Calculated properties

crystal  space group  case  functional  surface formation energy [J m⁻²]
monoclinic In3SbS6(0 0 1) surface  P21/m  -  r²SCAN+rVV10  0.3
C15 Zn2Zr(2 1 0) surface  -  -  r2SCAN  1.8
PrZnGa  P63/mmc  (11-24) surface  r2SCAN  1.1
LiPF6·3H2O  P63mc  (11-22) surface  r²SCAN+rVV10  0.2